Calculated properties

1. initially bare W(110), after adsorbing 7.1 Cl per nm², 0.85 nm² cell: r²SCAN+rVV10 (remark: from a provisional projection) initial-state average ICOHP of the back bonds to W left unbroken, for surface W that gains 1 added Cl neighbors -2.60 eV, ICOHP_avg,after of retained W–W back bonds for surface W coordinated by 1 added Cl -2.53 eV